Simulation summary

Cu3GeSe4 in I-42m by r²SCAN+rVV10 -> shear modulus of elasticity 26 GPa, elastic modulus 70 GPa
CuMg5O6 in C2/m by r²SCAN -> shear modulus of elasticity 110 GPa, elastic modulus 271 GPa
Ba8HfZr7O24 in I4/mmm by r²SCAN -> shear modulus of elasticity 102 GPa, elastic modulus 253 GPa
LiHf2N3 in Immm, orthorhombic by r²SCAN -> shear modulus of elasticity 140 GPa, elastic modulus 340 GPa
P4O8 in C2/c, monoclinic by r²SCAN+rVV10 -> shear modulus of elasticity 11 GPa, elastic modulus 27 GPa
LN-type ZnSnO3 by GGA-PBEsol -> shear modulus of elasticity 76 GPa, elastic modulus 201 GPa
Sc4Sb3Te in Cmmm, orthorhombic by r²SCAN+rVV10 -> shear modulus of elasticity 44 GPa, elastic modulus 110 GPa
ordered Mg0.25Zn0.75S in I-42m, tetragonal by r²SCAN -> shear modulus of elasticity 31 GPa, elastic modulus 80 GPa